Calculated properties

Calculations on an O atom (of a hydroxyl; neighbours Zn at 1.99 Å (which has 5 O), Ga at 2.01 Å (5 O), Zn at 2.25 Å (4 O); H at 0.989 Å; 0.99 Å from the defect) at interstitial H (charge +1; as a hydroxyl; nearest metals Ga at 2.5 Å, Zn at 2.5 Å, Zn at 2.7 Å, Ga at 2.7 Å and Ga at 2.8 Å) in amorphous InGaZnO<sub>4</sub> (1 eV broadening, energy scale calibrated to ZnO's measured peak) with r²SCAN with half a core hole (remark: not checked against measurements; a learned potential made the glass; includes a lasting rearrangement of the glass) yield a peak absorption cross section at the oxygen K edge (1st peak out of 2) of 0.80 Mb and a σ<sub>abs</sub> at O K-edge peak 2 of 2 of 1.72 Mb.